Crystal, Case, Functional, Remark, s-orbital spin population in the atom's PAW sphere [electrons], α minus β p-electron population in the atom's PAW sphere [electrons]
InGaZnO4 quenched into the amorphous state at 270 K ps⁻¹, "O atom (neighbours Ga at 1.88 Å (which has 3 O), Zn at 2.05 Å (5 O), Zn at 2.10 Å (4 O), In at 2.17 Å (6 O); 2.9 Å from the defect) at an O vacancy (charge +1; the missing O was bonded to 1 In, 1 Ga and 2 Zn; nearest metals Ga at 1.6 Å, Zn at 2.1 Å, In at 2.3 Å, Zn at 2.7 Å and Ga at 3.4 Å)", LAK on r2SCAN geometries, a learned potential made the glass; the structure isn't a minimum in HSE06; this form is never the stable one in HSE06, 0.004, 0.064